La3O [P63/mcm] by r²SCAN -> total magnetic moment per atom 0.05 Bohr magnetons per atom
CsTi9Sb6Te6 [P-31m] by r²SCAN+rVV10 -> surface energy weighted by Wulff facet area fractions 0.41 J m-2, Wulff area fraction of the main facet family 60 %, equilibrium morphology flatness 3.1, elongation ratio of the Wulff shape 1, energy of formation for a particle 5 nanometres in size -0.610 eV per atom
(321) VW₄Ge₂Si surface [I4/mcm, #140] by r²SCAN -> work function φ 4.62 eV
CsMg₂(BF₄)₅ [R3m, #160] by r²SCAN -> volume 13.4 Å³ per atom
Sc₂TiCO₂ [P6₃/mmc, #194] by r²SCAN -> computed energy gap 0.00 eV
Li₃Pr₄InMo₈O₃₂ [C2, #5] by r²SCANh -> formation enthalpy -2.49 eV per atom
(01-12) Bi₆Al₅IrTe₆O₃₆ surface [P321, #150] by r²SCAN -> γ_surf 0.98 J m-2
Heusler Fe₂VSi by r²SCAN -> bulk modulus K 209 GPa
KLa₂AuTe₆ [P4/nmm, #129] by r²SCAN -> D_calc 6.69 g cm⁻³, energy relative to competing phases 45 meV atom⁻¹, crystal binding energy relative to isolated atoms 3.77 eV per atom, density of states at the Fermi energy 0.23 per eV per atom
RuPt [P4/nmm, #129] by r²SCAN -> total magnetic moment per atom 0.00 Bohr magnetons per atom
(0001) RhAuSn₃ surface [R3m, #160] by learned potential, on a structure that it relaxed and DFT didn't -> MLIP adsorption energy of CO at the MLIP-relaxed geometry, without DFT relaxation -0.73 eV
Zn₃Ge₅Te₉ [P3m1, #156] by r²SCAN+rVV10 -> total magnetic moment per atom 0.00 Bohr magnetons per atom
Cu2WO4 [Cmc21] by r²SCAN -> formation enthalpy -1.51 eV per atom
TlCa₆La₆Ga₁₇O₆S₃₆ [P1, #1] by HSE06 -> total magnetic moment per atom 0.00 Bohr magnetons per atom
(120) Ag₂Mg₂AlV₃O₁₂ surface [Cc, #9] by PBEsol -> γ_surf 0.69 J m-2
Nb12O29 [C2/m] by r²SCAN (remark: the magnetic order is undecided) -> maximum on-site magnetic moment 0.10 Bohr magnetons, saturation magnetic polarisation Js 0.03 T, modulus of the electron spin polarization P(EF) 57 %
CoAl6 [Cmcm], (111) surface, no spin by r²SCAN -> γ_surf 0.96 J m-2
RhGe [Pnma] by revTPSS -> D_calc 9.91 g cm⁻³, density of states at the Fermi energy 0.38 per eV per atom [experiment: density 9.7 g/cm³ (orthorhombic)]
LiCuMgSnS₄ [Pc, #7] by r²SCAN -> formation enthalpy -0.97 eV per atom
YBi₃O₆ [Ia-3, #206] by r²SCAN+U -> D_calc 8.17 g cm⁻³, energy relative to competing phases 101 meV atom⁻¹
Sc₄ZrN₅ [I4/mmm, #139] by r²SCAN -> bulk modulus K 225 GPa
(100) MgGa₂SiP₄ surface [Pmn2₁, #31] by r²SCAN -> γ_surf 0.79 J m-2
Na₂O₂ [P-62m, #189] by PBEsol -> total magnetic moment per atom 0.00 Bohr magnetons per atom
RbK₃Lu₃HfO₇N [Pmc2₁, #26] by r²SCAN+rVV10 -> volume 15.1 Å³ per atom
Hf2Si2SbSe [P4/nmm] by r²SCAN -> shear modulus G 88 GPa, Young's modulus 213 GPa
Ga₈Ti₇OsO₂₈ [P1, #1] by r²SCAN -> bulk modulus K 106 GPa
Mg₃Be₈Al₆Ge₂N₁₆ [P-3m1, #164] by r²SCAN -> electron effective mass in the lightest direction 0.34 mₑ, heaviest principal electron mass 0.51 mₑ, DOS effective mass of electrons mde 0.38 mₑ, vertical energy gap from the conduction band edge to the next band up 0.53 eV, minimum CB to CB+1 separation ΔE_min around the CBM 0.39 eV, splitting between the spin-up and spin-down conduction band minima 0.00 eV
(001) Ti₃Ga₂N₂ surface [I4/mmm, #139] by RPA, on RPBE's structures -> RPA adsorption energy of CO -0.60 eV
Ag₂SnTe₃ [Imm2, #44] by r²SCAN+rVV10 -> volume 32.9 Å³ per atom
NaGaSi₂N₄ [I-4, #82] by HSE06 -> formation enthalpy -0.81 eV per atom
Hg₂Co₁₂Si₁₆O₄₁Cl₈ [Cm, #8] by r²SCAN+U+rVV10 -> shear modulus G 28 GPa, Young's modulus 71 GPa
Sb₂Te₃ [P-3c1, #165] by r²SCAN+rVV10 -> D_calc 6.08 g cm⁻³, energy relative to competing phases 9 meV atom⁻¹, crystal binding energy relative to isolated atoms 2.74 eV per atom [experiment: Sb2Te3 (R-3m): density 6.5 g/cm³ (300 K), cohesive energy 2.53 eV per atom (heats of formation)]